Computed values

CH3C(CH)OH on the (110) surface of molybdenum was studied in rev-vdW-DF2, where its closest C(ads)–Mo(surf) contact equals 2.18 Å, its closest H(ads)–Mo(surf) contact equals 2.14 Å, its closest O(ads)–Mo(surf) contact equals 2.20 Å, its longest intra-adsorbate C-H bond length equals 1.14 Å, its length of the longest C-C bond within the adsorbed species equals 1.51 Å and its intramolecular C–O bond length of the adsorbed species equals 1.48 Å.